Computed values

Calculations on polar Pca2₁ orthorhombic ZrO2 (polar-phase (111) in-plane lattice, ε∥ = -1%, this phase in its lowest-energy epitaxial orientation) with r²SCAN+rVV10 yield a unit-cell volume per cation site of 33.51 Å³ and a mean in-plane stress (tensile positive) of -3.9 GPa. Calculations on Ga0.75Sc0.25N, layered hexagonal, buckling suppressed by constraint, In dopant on 4.17% of cation sites (fully relaxed, single Ga34Sc12In2N48 SQS) with r²SCAN+rVV10 yield a unit-cell volume per cation site of 23.40 Å³ and a lattice constant ratio (c/a) of 1.339. Calculations on ZB AlN containing 4.17% erbium (cation basis) (fully relaxed, single Al46Er2N48 SQS) with r²SCAN+rVV10 yield a unit-cell volume per cation site of 21.29 Å³. Calculations on polar Pca2₁ orthorhombic HfO2 (stress-free, uniform polarization reversal with oxygen crossing the cation planes, through Pbcm) with r²SCAN+rVV10 yield a volume per cation site at the transition state of 32.26 Å³ and a calculated bandgap (at the transition state) of 4.94 eV. Calculations on wurtzite Al0.67Sc0.33N with Ga on 8.33% of the cation sites ((0001) film at +2% biaxial strain, one quasi-random Al28Sc16Ga4N48 cell) with r²SCAN+rVV10 yield a unit-cell volume per cation site of 23.47 Å³, a lattice constant ratio (c/a) of 1.466, a mean internal coordinate u of 0.4068 and a mean in-plane stress (tensile positive) of 5.3 GPa. Calculations on Gd-substituted polar orthorhombic Hf0.5Zr0.5O2 with Gd on 6.25% of cation sites and 1.56% of the O sites vacant to compensate it ((111) layer, 0% biaxial strain, one quasi-random Hf15Zr15Gd2O63 structure, lowest polarization-inversion path found with no constraint on the path, 32 formula units) with r²SCAN+rVV10 (remark: 4f levels left out) yield a volume per cation site at the transition state of 33.85 Å³ and a calculated bandgap (at the transition state) of 4.17 eV. With r²SCAN+rVV10, we obtain for tetragonal ZrO2 in P42/nmc with La at 12.5% and Ce at 6.25% of the cation sites and O vacancies at 3.12% of the O sites for charge neutrality (fully relaxed, single Zr26La4Ce2O62 SQS) (remark: the tetragonal cell is distorted, and is tetragonal only on average) a unit-cell volume per cation site of 35.26 Å³. Calculations on the zinc-blende phase of AlN in which beryllium substitutes for 4.17% of the cations and oxygen for 4.17% of the anions (fully relaxed, single Al46Be2N46O2 SQS) with r²SCAN+rVV10 yield a unit-cell volume per cation site of 20.61 Å³.